DFT results

| compound | symmetry | method | remark | enthalpy of formation [eV per atom] |
|---|---|---|---|---|
| YPd2Sb2 | P4/nmm | DFT (PBEsol) | doubtful: it includes the strain energy of another functional's geometry | -0.75 |